Simulation summary

With r²SCAN+rVV10 with HSE06 band edges, we obtain for a substitutional europium impurity at the antimony site in InSbS₃ [Pnma] an emission width at 300 K (electron capture at charge 0) of 0.24 eV.

With r²SCAN+rVV10 with HSE06 band edges, we obtain for an interstitial hydrogen atom in ordered CuInTe₁.₅S₀.₅ [C2] a transition level above valence band (+1/-1) of 0.63 eV and a transition level below conduction band (+1/-1) of 0.36 eV.

Calculations on a substitutional fluorine impurity at the sulfur site in K₃Ge(OH)S₃·H₂O [P-1] (2i Wyckoff site with reduced coordinates (0.16, 0.89, 0.74)) with r²SCAN with HSE06 band edges yield a zero phonon line (hole capture at charge -1) of 2.32 eV, a relaxation energy (hole capture at charge -1) of 1.15 eV, a mean phonon energy (hole capture at charge -1) of 57 meV, a lower bound on the Huang Rhys factor (hole capture at charge -1) of 20.3, a classical barrier to nonradiative capture (hole capture at charge -1) of 0.30 eV and an emission peak if radiative (hole capture at charge -1) of 1.17 eV.

Calculations on a tellurium vacancy in Ca₅MgTe₆ [C2/m] (4i Wyckoff site with reduced coordinates (0.26, 0, 0.74)) with r²SCAN+rVV10 with HSE06 band edges (remark: further charges may be stable) yield an emission width at 300 K (hole capture at charge +1) of 0.43 eV.

With DFT (r2SCAN), we obtain for a neutral oxygen vacancy in Cu₃InO₆ [Cmmm] (8p site at (0.19, 0.13, 0), oxygen-rich limit) a unrelaxed formation energy of 1.87 eV and a change of net moment of 0.0 μB.

Calculations on a beryllium vacancy in CdBeSe₂ [Pna2₁] with r²SCAN with HSE06 band edges (remark: further charges may be stable) yield a unpaired electrons (charge 0) of 0.00, a unpaired electrons (charge -1) of 1 and a unpaired electrons (charge -2) of 0.00.

With r²SCAN with HSE06 band edges, we obtain for interstitial H in Bi2SiO5 [Cmc21] (in the growth that favours it most) a formation energy with Fermi level in mid gap of 0.60 eV.

With DFT (r2SCAN), we obtain for CrSnO₄ [P2₁/c] an energy of formation of -1.95 eV/atom.

Calculations on As₂Se₂S [R-3m] with r²SCAN+rVV10 yield an exfoliation energy of 20.3 meV/Å², an exfoliation energy of 49 meV/atom, a layer ionisation energy of 5.47 eV and a layer electron affinity of 4.47 eV.

With r²SCAN+rVV10, we obtain for the (102) face of ordered Mg₀.₂₅Hg₀.₅Cd₀.₂₅Se [I-42m] (terminated by MgHg₂CdSe₄ over MgHg₂CdSe₄, from the bulk band edges) an electron affinity of 5.25 eV.

With hybrid DFT (HSE06), we obtain for the (110) face of RbK₂PdF₅ [P4/mbm] (terminated by a half layer of Rb₂F₂ over K, from the bulk band edges) an electron affinity of 2.05 eV.

With r²SCAN with HSE06 band edges, we obtain for Zn on In's site in bixbyite In2O3 [Ia-3] (site 24d at 0.28 0 0.25, in the growth that favours it most) a formation energy with Fermi level in mid gap of 1.90 eV.